Crystal; Symmetry; Method; Result
KPdBrF2; Cmcm, #63; r²SCAN; T_vis of a 10 nm film 74 %
HfTa3Mn8; P3m1, #156; r2SCAN + spin-orbit coupling; "mL(Hf) with the spin axis along [1 0.50 −0.09] -0.015 μB; mL(Hf) with the spin axis along [0.30 0.15 1] -0.033 μB"